Computed values

We ran PET-OMat-S (machine-learned potential) on neutral Nb on the W site in Nb1 Se2 Te2 W1 [P3m1, no. 156] (24-atom cell, chemical potentials of the pure elements) (remark: doubtful: it includes the strain energy of another functional's geometry) and found that its formation enthalpy is -1.23 eV.